Formula	Symmetry	Case	Theory	E_vac − E_CBM [eV]
Ca2O4V	No. 55	(010) surface, film 9.2 angstroms in thickness	HSEsol	1.10